HSE06 on r2SCAN geometries gives an O atom (bonded to 2 In and 2 Zn; 2.17 Å from the defect) at an O vacancy holding two H (charge +2; as one H on metal and a hydroxyl; the missing O was bonded to 4 In; nearest metals In at 2.2 Å, In at 2.2 Å, In at 2.5 Å, Zn at 3.0 Å and In at 3.1 Å) in amorphous mixed oxide of indium, gallium and zinc in the atomic proportions 2:1:3 (remark: such values missed their lab check; a learned potential made the glass; includes a lasting rearrangement of the glass) a quadrupole coupling C_Q of ¹⁷O of -2.55 MHz.
HSE06-D3(BJ)//r2SCAN+rVV10 with a CCSD(T) cluster correction predicts that the reaction O-Al(iBu)2* + H2O → O-Al(iBu)(OH)* + isobutane (co-reactant's ligand exchange; following O-H* + Al(iBu)3 → O-Al(iBu)2* + isobutane; the grafted Al is bonded to one O and one OH of the surface) on α-cristobalite SiO2(101) with 4.9 single silanols per nm² (1.63 nm² cell) (remark: not checked against measurements; includes a rearrangement of the surface) has an adsorption energy before reaction (negative if bound) of -0.88 eV.
r²SCAN gives S migration by the interstitial mechanism in Ta [Im-3m] (at the highest saddle for diffusion in three dimensions, S next to 8 Ta) a Bader charge of S of -1.50 e and a Bader volume of S of 16.0 Å³.
r²SCAN gives V_Ga near the interface of pseudomorphic Al$_{0.25}$Ga$_{0.75}$N on GaN(0001) (4.2 Å deep on the Al$_{0.25}$Ga$_{0.75}$N side of interface 1 with Ga-polar (0001) GaN, 4 N neighbours) (remark: one site in one model; the defect moves or rebonds away from this site; a broken-symmetry spin state; the same calculation in HSE06 missed its lab check) an effective correlation energy U (charge +1) of 0.33 eV.
HSE06 ΔSCF predicts that an O atom (bonded to 2 Si at 1.62 to 1.63 Å with an angle of 137°; 3.5 Å from the defect's centre; 3.0 Å into the amorphous SiO2 from the interface) at a Si dangling bond (backed by three Si, a centre of the Pb family) with added NH2 (charge 0; 0.1 Å into the amorphous SiO2 from the interface) in a stack of SiO$_{2}$/Si(001) (model 3) (remark: atoms' shifts narrowly missed their lab check; one small model of the interface) has a core-level O 1s binding-energy shift (relative to the same atom without the defect) of 0.08 eV.
rev-vdW-DF2 on r2SCAN+rVV10 geometries predicts that the reaction Zn-O + H2 → Zn-H + H-O of one molecule with one Zn-O bond in Zn$_{2}$SiO$_{4}$ (amorphous) (for one 3.36 Å bond chosen for a low-energy transition state, attacked Zn bonded to 3 O, leaving O bonded to 1 Si and 2 Zn at 65°, 113° and 139° to that bond) (remark: barely checked against measurements; a learned potential made the glass; other bonds change too; probably about 0.2 eV too low, to judge by coupled cluster on molecules; the search is unsure in glasses with a metal; reducing the cations instead may be far more favourable; the attacked bond doesn't fully break; a higher saddle may lie on the way) has an activation barrier (from the molecule's lowest state beside the bond) of 0.27 eV.
DD-PBE0 on r2SCAN geometries gives an added Sn atom in a-LaAlO$_{3}$ (lowest-energy site per supercell, averaged over supercells) (remark: not checked against measurements; a learned potential made the glass) a transition level above valence band (+4/+2) of 2.94 eV, a transition level above valence band (+2/+1) of 4.16 eV and a transition level above valence band (+1/0) of 4.25 eV.
r²SCAN predicts that m-HfO$_{2}$ (space group P21/c) with substitutional Al at 6.25% and Gd at 6.25% of cation sites plus charge-compensating vacancies at 3.12% of O sites (zero stress, one Hf$_{28}$Al$_{2}$Gd$_{2}$O$_{62}$ special quasirandom structure (SQS)) has a mean static permittivity (at fixed strain) of 18.4, a lowest principal static permittivity (at fixed strain) of 16.1, a middle principal static permittivity (at fixed strain) of 18.7 and a highest principal static permittivity (at fixed strain) of 20.2.
GGA-PBEsol predicts that Ti occupying an Al site at the coincidence-site-lattice Σ9 (221)[1$\bar{1}$0] symmetric tilt boundary in CsCl-type RuAl (solute coverage of one atom per 0.80 nm²) (remark: not checked against measurements; the fracture surfaces are metastable) has a Rice-Wang change in the work of separation per solute atom (negative if embrittling) (solute left where the cleavage finds it) of 0.26 eV.
r²SCAN predicts that substitutionally Cl-doped w-CdSe (P6₃mc), Cl_Se at 1.39% site fraction of the Se sublattice, 2.4×10²⁰ cm⁻³ (periodic impurity array (q = 0), undoped r2SCAN+rVV10 latt. params., w/o SOC) (remark: not checked against measurements) has a band velocity relative to the undoped band's (corrected for the array's band folding, at the Fermi surface) of 0.99, a spectral weight kept by the unfolded band (at the Fermi surface) of 98 %, a share of the band on Cl (at the Fermi surface) of 0.7 % and a share of the band on the replaced atom before doping (at the Fermi surface) of 0.7 %.
rev-vdW-DF2 gives the reaction AlH(CH3)2* → Al(CH3)2* + H* on Al-terminated θ-CuAl2(001) precovered with 2.2 Me-amd per nm² (1.83 nm² cell, Me-amd: N,N'-dimethylacetamidinate) (remark: this method missed its lab check on clean surfaces' barriers; the layer has a lower arrangement that the search missed; the clean surface's cell may differ in width) an energy of the transition state less that on the clean surface, both relative to the gas of -0.37 eV.
optB88-vdW//rev-vdW-DF2 gives the reaction WO2Cl2* → WO2Cl* + Cl* on Si-terminated tetragonal WSi2(112) precovered with 14.5 Si per nm² (1.24 nm² cell) (remark: the same calculation in rev-vdW-DF2 missed its lab check on clean surfaces' barriers; the surface itself rearranges; the search may have missed a lower arrangement of the layer) an activation barrier from the adsorbed reactant of 0.64 eV.
harmonic transition-state theory on optB88-vdW//rev-vdW-DF2 gives HCHO* decomposition to HCO* and H* on the (111) face of iridium carrying 3.1 acetylacetonate groups per square nanometer (1.61 nm² cell, acac: acetylacetonate) (remark: the same calculation in rev-vdW-DF2 missed its lab check on clean surfaces' barriers; the layer rearranges into a higher form than its reference, and a lower one may exist; the layer has a lower arrangement that the search missed; the search may have missed a lower arrangement of the layer; the saddle is mainly another motion than the bond's breaking) a log10 of the forward rate constant in s⁻¹ (200 °C) of 11.7, a log10 of the forward rate constant in s⁻¹ (300 °C) of 11.9 and a log10 of the forward rate constant in s⁻¹ (400 °C) of 12.0.
HSE06 ΔSCF on r2SCAN+rVV10 geometries gives a Si atom (bonded to 3 Cl and Si) of intact adsorbed Si2Cl6 on pristine (001) facet of m-HfO$_{2}$ (adsorbate coverage of 0.95 per nm²) (remark: its lab check passed, but had no case like this; the surface is metastable, as it has a lower form; at best metastable, as a reacted form is lower) a core-level Si 2p3/2 binding energy (from the vacuum level of the adsorbate-free surface, calibrated to one measured line) of 107.60 eV.
PBE0-D3(BJ)//ωB97X-D3(BJ) predicts that the product complex of the gas-phase abstraction Sc(acac)3 + OH → Sc(CH3C(O)CHC(CH2)O)(acac)2 + H2O (doublet; acac: acetylacetonate) (remark: not checked against measurements) has an enthalpy at 298 K relative to the separated reactants of -129.5 kJ/mol.
LAK on r2SCAN geometries predicts that an In atom (bonded to 4 O and 1 H; to 5 O without the defect; 1.94 Å from the defect) at an O vacancy holding one H (charge -1; as H on metal; the missing O was bonded to 4 In; nearest metals In at 2.0 Å, In at 2.4 Å, Zn at 2.6 Å, In at 2.8 Å and In at 2.8 Å) in amorphous mixed oxide of indium, gallium and zinc in the atomic proportions 10:1:1 (remark: such values missed their lab check, which had only other elements; a learned potential made the glass; it may ionize in a larger cell; metals trap two of the electrons, and in HSE06 such forms are almost never as stable as charge +1; includes a lasting rearrangement of the glass) has a quadrupole coupling C_Q of ¹¹⁵In of 318 MHz.
ωB97M-V//r2SCAN+rVV10 gives the reaction Al* + 3 F* + 2 HI(g) → Al vacancy + AlFI2(g) + 2 HF(g) at a top Al atom (originally bonded to 5 F) on α-AlF$_{3}$ (11$\bar{2}$0) (surface area of 1.39 nm² per cell) (remark: r2SCAN+rVV10 missed its lab check on which materials etch) an overall reaction energy per atom removed of 4.71 eV.
DD-PBE0 on HSE06 geometries gives H at an interstitial site neighboring H at an interstitial site in c-BN (spin-1/2 defect with charge +1 in a roughly C_3v configuration) (remark: this charge is never the stable one) a net spin on all the B atoms of 0.25 electrons, a net spin on all the H atoms of 0.35 electrons and a net spin on all the N atoms of 0.40 electrons.
r2SCAN+rVV10 predicts that polar orthorhombic (Pca21) Hf0.25Zr0.75O2 with Sc on 12.5% of the cation sites and compensating vacancies on 3.12% of the O sites (stress-free, one quasi-random Zr21Hf7Sc4O62 cell) has an effective coordination number of Sc of 6.2, a mean bond length of Sc of 2.136 Å, an effective coordination number of Zr of 6.6, a mean bond length of Zr of 2.139 Å, an effective coordination number of Hf of 6.5 and a mean bond length of Hf of 2.124 Å.
BEEF-vdW on rev-vdW-DF2 geometries gives an ordered monolayer of the thiol C12H23F3S (R-SH → RS* + ½ H2, R = 12,12,12-trifluorododecyl) on bare Ag(111) substrate (4.63 molecules/nm², 1 per cell) (remark: not checked against measurements) a work function of the uncoated surface of 4.65 eV.
r2SCAN+rVV10 gives Ti(NMe2)4 adsorbed on fluorinated rutile TiO2(110), with 5.2 terminal F and 5.2 bridging F per nm² (molecular adsorbate, areal density 0.87 nm⁻²) (remark: not checked against measurements; the gap nearly closes, so it's sensitive to the cell and method; depends on the slab's thickness; the surface is metastable, as it has a lower form; at best metastable, as a reacted form is lower in r2SCAN+rVV10) an adsorption energy (negative if bound) of -1.75 eV.
GGA-PBEsol gives the band of the C-O stretch of O bonded to C and two Mo (the lower in wavenumber of 2 such; one mode per cell) at the reacting site after the step CoCp(CO)2 → Co(C5H5)(CO)* + CO* on adsorbate-free Mo(110) (in-plane cell area of 1.1 nm²) (remark: not checked against measurements; the product may have lower forms) an infrared intensity (per cell, field normal to the surface) of 2.5 km/mol.
r²SCAN predicts that an O vacancy with added 2 F near the interface of amorphous HfO2 on amorphous Al2O3 (0.1 Å into the amorphous Al2O3 from interface 1) (remark: one site in one model; a nearby site is lower; a lower state of another sort isn't counted; includes a wider rearrangement of the stack; its depth differs with its charge; not checked against measurements) has a binding energy (positive if bound) relative to 2 free F atoms (charge +1 before and after) of 10.97 eV.
TASK gives O-site N near the a-Al$_{2}$O$_{3}$/a-InGa$_{3}$Zn$_{2}$O$_{8}$ interface (d = 1.1 Å from interface 1 into a-InGa$_{3}$Zn$_{2}$O$_{8}$, first shell 2 Ga / 1 In) (remark: one site in one model; includes a wider rearrangement of the stack; not converged with the cell's size; an unsure charge correction; its depth differs with its charge; the same calculation in HSE06 missed its lab check) an effective correlation energy U (charge +4) of 0.17 eV and an effective correlation energy U (charge +3) of 0.62 eV.
GGA-PBEsol predicts that the band of the antisymmetric Hf-N stretch of NH2 bonded to Hf (mixed with the rock of NH2 bonded to Hf; the lower in wavenumber of 2 such; one mode per cell) at the reacting site after the step N-H* + N-Hf(NH2)3* → (N)2Hf(NH2)2* + NH3 (earlier: HfCl4 binds at N-H and loses Cl as HCl, then NH3 replaces the grafted group's Cl with NH2, releasing HCl (three times)) on β-Si$_{3}$N$_{4}$(0001) with surface densities of 6.0 nm⁻² for NH$_{2}$ and 6.0 nm⁻² for NH (in-plane cell area of 1.5 nm²) (remark: the product may have lower forms) has a mean length of the stretching bonds of 2.100 Å.
RPBE ΔSCF on r2SCAN+rVV10 geometries gives a Zn atom (bonded to 2 C, and to 2 Cu of the surface) of intact adsorbed ZnEt2 on bare Cu(111) (coverage 0.67 per nm²) (remark: its lab check passed, but had no case like this; its calibration, in a metal, may not carry over; at best metastable, as a reacted form is lower) a core-level Zn 2p3/2 binding energy (from the Fermi level, calibrated to one measured line) of 1021.18 eV.
HISS predicts that a near-interfacial O vacancy in the am-Al$_{2}$O$_{3}$/SnO(001) heterostructure (2.7 Å into the amorphous Al2O3 from interface 1, total charge 0, reaction: the O vacancy + H2 → 2 H on its cations) (remark: one path at one site in one model; the products have a lower arrangement; not checked against measurements) has an energy of the final state relative to the neutral site alone and H2 in the gas of -1.21 eV.
DD-RSH-CAM gives H substituting for Sb in ordered AlSb$_{0.125}$As$_{0.875}$ [F$\bar{4}$3m, No. 216] (chemically ordered alloy) (remark: a charge may not be stable) a transition level above valence band (0/-2) of 1.71 eV and a transition level below conduction band (0/-2) of 0.07 eV.
RPBE on r2SCAN geometries gives Sc substituting for Si in zirconium silicide (ZrSi$_{2}$) [Cmcm, No. 63] (most stable of the symmetry-inequivalent sites) (remark: not checked against measurements) a solution energy (against bulk Sc and bulk Si) of 0.81 eV.
HSE06 predicts that an Al vacancy near the interface of pseudomorphic Al$_{0.5}$Ga$_{0.5}$N on GaN(0001) (1.6 Å deep on the Al$_{0.5}$Ga$_{0.5}$N side of interface 1 with Ga-polar (0001) GaN, 4 N neighbours) (remark: one site in one model; this method missed its lab check) has a vertical level above valence band of GaN (charge -1 to -2) of 2.37 eV, a relaxation energy after the vertical transition (charge -1 to -2) of 0.63 eV, a vertical level above valence band of GaN (charge -2 to -1) of 1.18 eV, a relaxation energy after the vertical transition (charge -2 to -1) of 0.56 eV and a mass-weighted displacement ΔQ between the charge states (-1/-2) of 1.5 amu^½ Å.
B3LYP-D4/C-PCM with no outer waters gives the aqueous species Cu(C$_{3}$H$_{4}$N$_{2}$)$_{2}$(OH)(H$_{2}$O)$_{2}$⁺ (square pyramidal, doublet, ligand bound by 2 ring N, protonated at ring N ×2; ligand, in any protonation state: imidazole) a O-H bond length of the most positive H of 0.971 Å, a zero-point energy of 544.4 kJ/mol and a coordination number of Cu of 5.
r2SCAN+rVV10//rev-vdW-DF2 gives the reaction CH3CNHCH2* → CH3CNHCH* + H* on Co/Si-terminated CoSi2(110) (remark: the same calculation in rev-vdW-DF2 missed its lab check) an activation barrier from the adsorbed reactant of 0.87 eV.